| Crystal | Symmetry | System | Functional | Remark | Result |
|---|---|---|---|---|---|
| monoclinic HfO2 | P21/c | interstitial O, net spin 1 μB at charge -1 and 0 μB at charge -2 | HISS | one charge is never the lowest (negative U); this method missed its lab check | charge-state transition level (2−/−) referenced to the VBM 2.63 eV; charge-state transition level (2−/−) under the CBM 3.95 eV |
| 4H-carborundum | P6_3mc | Ag_Si, most stable configuration of each charge state | HSE | not checked against measurements | charge-state transition level (0/+) referenced to the VBM 0.39 eV; pressure coefficient of the (+1/0) charge transition level with respect to the valence band edge 4 meV/GPa; pressure dependence of the (+1/0) level depth below EC, d(EC − ET)/dP -2 meV/GPa |